Computed values

Q: What does ωB97M-V//ωB97X-D3(BJ) give for gaseous Ir(OAc)3 (name: tris(acetato)iridium)?
A: The energy of the optimised cation relative to the vertically ionised molecule is -0.22 eV.

Task: estimate the ωB97M-V//ωB97X-D3(BJ) result for gaseous GeH3(OMe) (name: methoxygermane).
Answer: energy of the optimised cation relative to the vertically ionised molecule -0.52 eV

Q: What does ωB97M-V//ωB97X-D3(BJ) give for gaseous Ta(OH)4 (name: tetrahydroxotantalum)?
A: The energy of the optimised cation relative to the vertically ionised molecule is -1.63 eV.

Q: What does ωB97M-V//ωB97X-D3(BJ) give for gaseous SiH2FBr (name: bromofluorosilane)?
A: The energy of the optimised cation relative to the vertically ionised molecule is -0.29 eV.

Q: What does ωB97M-V//ωB97X-D3(BJ) give for gaseous NCl (name: nitrogen monochloride)?
A: The energy of the optimised cation relative to the vertically ionised molecule is -0.31 eV.

Q: What does ωB97M-V//ωB97X-D3(BJ) give for gaseous AlH3(CO) (name: carbonyltrihydridoaluminium)?
A: The cation total energy change from the neutral's equilibrium geometry to its own (a weakly bound complex of fragments) is -1.87 eV.

Task: estimate the ωB97M-V//ωB97X-D3(BJ) result for gaseous Ru(OH)4 (name: tetrahydroxoruthenium).
Answer: energy of the optimised cation relative to the vertically ionised molecule -0.50 eV and change in anion energy upon geometry optimization from the neutral structure -1.98 eV

Q: What does ωB97M-V//ωB97X-D3(BJ) give for gaseous ZrCl4(OH2) (name: aquatetrachlorozirconium)?
A: The energy of the optimised cation relative to the vertically ionised molecule is -1.13 eV and the change in anion energy upon geometry optimization from the neutral structure is -0.58 eV.

Task: estimate the ωB97M-V//ωB97X-D3(BJ) result for gaseous AlMe2(NEtMe) (name: (ethylmethylamido)dimethylaluminium).
Answer: energy of the optimised cation relative to the vertically ionised molecule -0.42 eV

Q: What does ωB97M-V//ωB97X-D3(BJ) give for gaseous C2HCl3 (name: trichloroethylene)?
A: The energy of the optimised cation relative to the vertically ionised molecule is -0.28 eV.

Task: estimate the ωB97M-V//ωB97X-D3(BJ) result for gaseous Co(O)H (name: hydridooxocobalt).
Answer: ΔE for cation relaxation from the neutral equilibrium structure to a rearranged structure -4.75 eV and change in anion energy upon geometry optimization from the neutral structure -0.03 eV

Task: estimate the ωB97M-V//ωB97X-D3(BJ) result for gaseous GeCl3(dmp) (name: trichloro(3-dimethylaminopropyl)germane).
Answer: energy of the optimised cation relative to the vertically ionised molecule -1.05 eV

Q: What does ωB97M-V//ωB97X-D3(BJ) give for gaseous NiBr (name: nickel monobromide) (remark: a ground state's spin is unsure)?
A: The energy of the optimised cation relative to the vertically ionised molecule is -0.03 eV and the change in anion energy upon geometry optimization from the neutral structure is -0.07 eV.

Q: What does ωB97M-V//ωB97X-D3(BJ) give for gaseous IrO2Br (name: bromodioxoiridium)?
A: The energy of the optimised cation relative to the vertically ionised molecule is -0.14 eV and the change in anion energy upon geometry optimization from the neutral structure is -0.39 eV.

Task: estimate the ωB97M-V//ωB97X-D3(BJ) result for gaseous IrF3(NH2) (name: amidotrifluoroiridium) (remark: a ground state's spin is unsure; spin-contaminated).
Answer: energy of the optimised cation relative to the vertically ionised molecule -0.15 eV

Q: What does ωB97M-V//ωB97X-D3(BJ) give for gaseous InClBr2 (name: dibromochloroindium)?
A: The energy of the optimised cation relative to the vertically ionised molecule is -0.74 eV and the change in anion energy upon geometry optimization from the neutral structure is -1.25 eV.

Q: What does ωB97M-V//ωB97X-D3(BJ) give for gaseous TiCp2Cl2 (name: dichlorobis(cyclopentadienyl)titanium)?
A: The energy of the optimised cation relative to the vertically ionised molecule is -0.21 eV and the change in anion energy upon geometry optimization from the neutral structure is -0.39 eV.

Q: What does ωB97M-V//ωB97X-D3(BJ) give for gaseous MoI2 (name: molybdenum diiodide)?
A: The energy of the optimised cation relative to the vertically ionised molecule is -0.07 eV and the change in anion energy upon geometry optimization from the neutral structure is -0.69 eV.

Q: What does ωB97M-V//ωB97X-D3(BJ) give for gaseous GaH2(OiPr) (name: dihydrido(isopropoxo)gallium)?
A: The energy of the optimised cation relative to the vertically ionised molecule is -0.73 eV.

Task: estimate the ωB97M-V//ωB97X-D3(BJ) result for gaseous GaH(OMe) (name: hydrido(methoxo)gallium).
Answer: energy of the optimised cation relative to the vertically ionised molecule -1.12 eV and change in anion energy upon geometry optimization from the neutral structure -0.44 eV

Q: What does ωB97M-V//ωB97X-D3(BJ) give for gaseous MoCl5(SH) (name: pentachloro(sulfanyl)molybdenum)?
A: The ΔE for cation relaxation from the neutral equilibrium structure to a rearranged structure is -2.68 eV and the change in anion energy upon geometry optimization from the neutral structure is -0.37 eV.

Q: What does ωB97M-V//ωB97X-D3(BJ) give for gaseous CS (name: carbon monosulfide)?
A: The energy of the optimised cation relative to the vertically ionised molecule is -0.06 eV.

Q: What does ωB97M-V//ωB97X-D3(BJ) give for gaseous AsCl2(NCO) (name: dichloro(isocyanato)arsine)?
A: The energy of the optimised cation relative to the vertically ionised molecule is -0.79 eV and the change in anion energy upon geometry optimization from the neutral structure is -1.80 eV.

Task: estimate the ωB97M-V//ωB97X-D3(BJ) result for gaseous IrCp(CO)(PF3) (name: carbonyl(cyclopentadienyl)(trifluorophosphine)iridium).
Answer: energy of the optimised cation relative to the vertically ionised molecule -0.44 eV

Task: estimate the ωB97M-V//ωB97X-D3(BJ) result for gaseous BMe(OMe)2 (name: dimethoxy(methyl)borane).
Answer: energy of the optimised cation relative to the vertically ionised molecule -0.42 eV

Q: What does ωB97M-V//ωB97X-D3(BJ) give for gaseous InCl2(AsH3) (name: (arsine)dichloroindium)?
A: The energy of the optimised cation relative to the vertically ionised molecule is -1.16 eV and the change in anion energy upon geometry optimization from the neutral structure is -0.93 eV.

Task: estimate the ωB97M-V//ωB97X-D3(BJ) result for gaseous AlMe2(CH2Ph) (name: (benzyl)dimethylaluminium).
Answer: energy of the optimised cation relative to the vertically ionised molecule -0.56 eV

Task: estimate the ωB97M-V//ωB97X-D3(BJ) result for gaseous SiH2(OSiMe3) (name: dihydrido(trimethylsiloxo)silicon).
Answer: energy of the optimised cation relative to the vertically ionised molecule -1.22 eV and change in anion energy upon geometry optimization from the neutral structure -0.73 eV

Q: What does ωB97M-V//ωB97X-D3(BJ) give for gaseous SiCl(NH3) (name: amminechlorosilicon)?
A: The energy of the optimised cation relative to the vertically ionised molecule is -0.15 eV.

Q: What does ωB97M-V//ωB97X-D3(BJ) give for gaseous Ga(acac) (name: (acetylacetonato)gallium)?
A: The energy of the optimised cation relative to the vertically ionised molecule is -0.68 eV.

Q: What does ωB97M-V//ωB97X-D3(BJ) give for gaseous TiH2 (name: titanium dihydride)?
A: The ΔE for cation relaxation from the neutral equilibrium structure to a rearranged structure is -0.93 eV.

Q: What does ωB97M-V//ωB97X-D3(BJ) give for gaseous InMe3(thf) (name: trimethyl(tetrahydrofuran)indium)?
A: The energy of the optimised cation relative to the vertically ionised molecule is -1.17 eV.